PdNiSr2 (P6_3/mmc, #194) by r²SCAN -> bulk modulus 27 GPa
RhV4Nb (F-43m, #216), +3% strain applied along the [001] axis by v2-sregTM -> density of states within about 0.2 eV of the Fermi level 1.299 states/eV per atom
Ag3Mg4Ge (R-3m, #166) by PET-MAD-S 1.6 (machine-learned potential) -> bulk modulus 64 GPa
TaMg3O4 (Cmmm, #65) by LAK -> density of states within about 0.2 eV of the Fermi level 0.331 states/eV per atom
FeScC2 (P4/nmm, #129) by PBEsol+SOC -> density of states within about 0.2 eV of the Fermi level 0.476 states/eV per atom, largest spin moment on one atom 0.834 μB, largest orbital moment on one atom, in size 0.018 μB
InAuS2 (P4_2/m, #84), under biaxial strain of +1% in the (001) plane, other dimensions fixed by LDA -> theoretical band gap 2.51 eV
Sn3InNi2 (P-4m2, #115) by r2SCAN+rVV10 -> volume 19.5 Å³/atom
AlFeSrSe4 (P4/nbm, #125), pressurized to 3 GPa by PBEsol -> lattice constant a 7.464 Å, lattice constant c 5.936 Å, density 4.884 g/cm³, mean distance to the nearest neighbour 2.480 Å, shortest distance from Al to its first shell of neighbours 2.398 Å, longest distance from Al to its first shell of neighbours 2.398 Å